formula; symmetry; system; functional; remark; formation energy [eV]
Ti2Pd2Ni2InAl; P-4m2; neutral Ni-on-In antisite (Ni_In), 32-atom supercell, elemental reference states; r2SCAN+rVV10; -; 0.87
Ac2CoSnO6; C2/m; neutral vacancy on the O sublattice (V_O) (5-fold site), 30-atom supercell, elemental reference states; r2SCAN+rVV10; "not the ground state; doubtful: it includes the strain energy of another functional's geometry"; 4.87